Hf2CoPt3Si4 (space group C222) by GGA-PBE => density of states within about 0.2 eV of the Fermi level 0.513 states/eV per atom, spin polarisation near the Fermi level 13.54 %, largest spin moment on one atom 0.731 μB
Ta4Nb2N3 (space group C2/m) by PW91 => density of states within about 0.2 eV of the Fermi level 0.383 states/eV per atom
PdSe (space group Fm-3m) by GGA-PBEsol => density of states within about 0.2 eV of the Fermi level 0.570 states/eV per atom, mean Fermi velocity 9.497 10⁵ m/s, shear modulus (Hill average) 24.72 GPa, Young's modulus (Hill average) 69.76 GPa, elastic constant C11 253.0 GPa, elastic constant C12 69.92 GPa
HfPtSiP (space group P4/nmm) by GGA-PBEsol => density of states within about 0.2 eV of the Fermi level 0.427 states/eV per atom